First-principles data

| compound | system | functional | remark | result |
|---|---|---|---|---|
| gas-phase reaction Ti(NEt2)4 → TiH(NEt2)3 + EtN=CHMe | - | transition-state theory on PBE0-D3(BJ) | not checked against measurements | lg(k∞/s⁻¹) at T = 200 °C -9.4; lg(k∞/s⁻¹) at T = 300 °C -5.5; lg(k∞/s⁻¹) at T = 400 °C -2.8 |
| gas-phase reaction SiH3(OEt) → SiH3(OH) + C2H4 | - | PBE0-D3(BJ) | not checked against measurements | ΔH^‡(298 K), single step 257.5 kJ mol⁻¹; Δ‡S (one step, 298 K, 1 bar) 8 J/(mol K) |
| H-terminated Si(110) except at the reaction site | reaction BH3(g) → BH2* + H* (dissociative adsorption) at two top atoms that surface each other across a trough (bare Si and bare Si), 1.25 nm² surface cell | r2SCAN+rVV10 | - | change in zero-point energy from the separated reactants to the product 0.05 eV |
| amorphous SiO2 with a surface Si-CH3 density of 4.1 nm⁻² | surface Si atom (bonded to 2 O and C, and to F of the adsorbate; 1.9 Å below the adsorbate-free surface's top heavy atom) beside reacted BF3 (split into CH3BF2 (with CH3 from the slab, with no bond to the surface) and F (on Si)), surface concentration Γ = 0.69 nm⁻² | PBEsol ΔSCF on r2SCAN+rVV10 geometries | its lab check passed, but had no case like this; one small patch, and a learned potential made the glass; other products may be lower | Si 2p3/2 core-level binding energy (CLBE, from the surface's pre-adsorption vacuum level, aligned to one measured peak) 107.53 eV; XPS chemical shift of Si 2p3/2 from the substrate component -0.30 eV |